Computed values

When Al2MgMnO6 (R3) (temperature: 300) is calculated with Boltzmann equation in PET-OMat, on a structure that the potential relaxed and DFT didn't, the mean LTC at room temperature (phonon Boltzmann equation, machine-learned force field) is 18.09 W/m·K, the MLIP-BTE lattice thermal conductivity κL in the best-conducting direction at room temperature is 18.48 W/m·K, the min. principal κL (300 K, BTE, MLIP) is 17.30 W/m·K, the highest-to-lowest directional ratio of lattice thermal conductivity κl at room temperature obtained by solving the BTE with a machine learning potential (MLP) is 1.07, the average isotopically pure lattice thermal conductivity at room temperature (BTE, machine-learning potential) is 18.22 W/m·K and the average phonon linewidth as a percentage of frequency at room temperature from a BTE calculation with a machine learning potential (MLP) is 0.93 %.

When Sc2NF2 (P-3m1) is calculated with r2SCAN, from the optical spectrum, the free-carrier plasma energy is 3.97 eV.

When KGaTe2 (C2/c) is calculated with vdW-DF-cx, the net spin moment is 0.00 μB per atom.

We ran DFT-r2SCAN on Fe4Nb3Sb4Zn (R3m) and found that its mean atomic volume is 17.7 A^3/atom.